| Crystal | Case | Theory | Remark | Log10 of the net rate per site in s⁻¹, ignoring competing reactions (150 °C) | Log10 of the net rate per site in s⁻¹, ignoring competing reactions (250 °C) | Log10 of the net rate per site in s⁻¹, ignoring competing reactions (350 °C) |
|---|---|---|---|---|---|---|
| amorphous Al2O3 with 7.2 OH per nm² | reaction [C4H9O3P]H* + Mo(NtBu)2(NMe2)2 → [C4H9O3P]Mo(NtBu)2(NMe2)* + HNMe2 (Mo(NtBu)2(NMe2)2 = bis(tert-butylimido)bis(dimethylamido)molybdenum) at a full inhibitor layer of butylphosphonic acid (bound by BuPO3H2 + OH* → PC4H10O3* + H2O; 5.4 per nm²), less one molecule per cell,, 1.11 nm² cell, gas at 10 Pa | transition-state theory on ωB97M-V//r²SCAN+rVV10 | not checked against measurements; a chelated product may be lower; an upper limit; crowded by its periodic images; one patch of a glass that a learned potential made; the reference layer relaxed to a lower form; the slab has a lower form; with estimated vibrations | 4.2 | 4.1 | 4.1 |
| bare Ru(0001) | reaction [C2H5O]* + Hf(MeCp)2Me(OMe) → Me* + [C2H5O]Hf(MeCp)2(OMe) (Hf(MeCp)2Me(OMe) = methoxo(methyl)bis(methylcyclopentadienyl)hafnium) at a full inhibitor layer of ethanol (bound by EtOH → C2H5O* + ½ H2; 5.7 per nm²), 1.57 nm² cell, gas at 10 Pa | transition-state theory on rev-vdW-DF2//r²SCAN+rVV10 | not checked against measurements; an unconfirmed saddle; the separated products may be too high; with estimated vibrations | -23.4 | -19.8 | -17.3 |